crystal	space group	case	method	remark	result
NiAg5Au2In16	I222	-	HSE06	-	near-Fermi-level density of states (DOS, window half-width ≈ 0.4 eV) 0.333 states/eV per atom; enthalpy of mixing ΔH_mix from the Ibam end members Ag3AuIn8 and Ni3AuIn8 7.445 meV per atom
Nb3Se4 (niobium selenide)	P63/m	-	HSE06	-	near-Fermi-level density of states (DOS, window half-width ≈ 0.4 eV) 0.271 states/eV per atom
intermetallic Au6In2Sn	C2/m	neutral In antisite on the Au site (InAu) (next to 5 Au, 4 In and 1 Sn), 27-atom cell	PBEsol	-	near-Fermi-level density of states (DOS, window half-width ≈ 0.4 eV) 0.337 states/eV per atom
L13 CuPt3	-	neutral Pt vacancy (VPt) (next to 4 Cu and 8 Pt), 32-atom cell	r2SCAN	-	near-Fermi-level density of states (DOS, window half-width ≈ 0.4 eV) 0.916 states/eV per atom
Ca2MgRuO6 (calcium magnesium ruthenium oxide)	C2/m	neutral Mg antisite on the Ru site (MgRu), 40-atom cell	r2SCAN	doubtful: the average over energy may be far from the value at the Fermi level itself, and can even change the other way	near-Fermi-level density of states (DOS, window half-width ≈ 0.4 eV) 0.354 states/eV per atom; spin polarization near the Fermi level 56.79 %
Sc2SbS	Pmmn	-	r2SCAN	-	near-Fermi-level density of states (DOS, window half-width ≈ 0.4 eV) 0.462 states/eV per atom
Mg4IrRh3	R-3m	Al substituting for Mg (next to 3 Ir and 5 Rh), 1 in 16	mBEEF	-	near-Fermi-level density of states (DOS, window half-width ≈ 0.4 eV) 0.623 states/eV per atom
Pd5HgP (palladium mercury phosphide)	P4/mmm	neutral Hg vacancy (VHg), 28-atom cell	MS0	-	near-Fermi-level density of states (DOS, window half-width ≈ 0.4 eV) 0.591 states/eV per atom
6R-calcium disilicide	-	neutral Si vacancy (VSi) (site 1 of 2), 24-atom cell	r2SCAN	doubtful	near-Fermi-level density of states (DOS, window half-width ≈ 0.4 eV) 0.194 states/eV per atom
Pt2Pd12CdAg	I4/mmm	-	PBEsol	-	near-Fermi-level density of states (DOS, window half-width ≈ 0.4 eV) 1.374 states/eV per atom
Sr2Pd2Zn3	C2/m	-	vdW-DF2	-	near-Fermi-level density of states (DOS, window half-width ≈ 0.4 eV) 0.436 states/eV per atom
intermetallic Ti2TaRu6Al3	P-3m1	neutral Ru vacancy (VRu) (next to 4 Al, 3 Ta and 1 Ti), 36-atom cell	r2SCAN+D3(BJ)	-	near-Fermi-level density of states (DOS, window half-width ≈ 0.4 eV) 0.600 states/eV per atom
Hf5Ga2C3	C2/m	neutral C vacancy (site 1 of 2), 30-atom cell	PBEsol	-	near-Fermi-level density of states (DOS, window half-width ≈ 0.4 eV) 0.347 states/eV per atom
Mg2Pt3Si (magnesium platinum silicide)	R-3m	-	r2SCAN	-	near-Fermi-level density of states (DOS, window half-width ≈ 0.4 eV) 0.248 states/eV per atom
ZrNi3Ge2	P63/mmc	Hf substituting for Zr, 1 in 6	HSEsol	-	near-Fermi-level density of states (DOS, window half-width ≈ 0.4 eV) 0.430 states/eV per atom
intermetallic Hf2Nb2In	I4/mmm	Sn replacing In (SnIn), 1 in 5	HSE06	-	near-Fermi-level density of states (DOS, window half-width ≈ 0.4 eV) 0.706 states/eV per atom
intermetallic LaScAl4	Pmma	Ga replacing Al (GaAl) (site 1 of 3), 1 in 16	r2SCAN	-	near-Fermi-level density of states (DOS, window half-width ≈ 0.4 eV) 0.510 states/eV per atom
Co3Si (cobalt silicide)	I4/mcm	-	HISS	doubtful: the cells may be in different spin or electronic states, so their differences needn't come from the stated change	near-Fermi-level density of states (DOS, window half-width ≈ 0.4 eV) 0.161 states/eV per atom; spin polarization near the Fermi level 34.26 %; maximum site-projected spin moment 1.769 Bohr magnetons
HgSbP	P3m1	S replacing Sb (SSb), 1 in 9	PBEsol	-	near-Fermi-level density of states (DOS, window half-width ≈ 0.4 eV) 0.352 states/eV per atom
KRbCo4Se4	Cmmm	-	AM05	-	near-Fermi-level density of states (DOS, window half-width ≈ 0.4 eV) 0.868 states/eV per atom; spin polarization near the Fermi level 22.10 %; maximum site-projected spin moment 0.771 Bohr magnetons
4Hb-tantalum disulphide	-	Sn replacing Ta (SnTa) (site 2 of 2), 1 in 12	optB88-vdW	-	near-Fermi-level density of states (DOS, window half-width ≈ 0.4 eV) 0.520 states/eV per atom
intermetallic Ta6NbMo	Cmmm	-	r2SCAN+rVV10	-	near-Fermi-level density of states (DOS, window half-width ≈ 0.4 eV) 1.197 states/eV per atom
Hf3Nb2Mo3C4 (hafnium niobium molybdenum carbide)	P3m1	Re replacing Mo (ReMo) (site 2 of 3), 1 in 12	HSE06	doubtful: the cells may differ in a second way, such as a distortion that only some of them made, so their differences needn't come from the stated change	near-Fermi-level density of states (DOS, window half-width ≈ 0.4 eV) 0.513 states/eV per atom
ZrHfCS	P-3m1	neutral S vacancy (VS), 32-atom cell	PBEsol	-	near-Fermi-level density of states (DOS, window half-width ≈ 0.4 eV) 0.255 states/eV per atom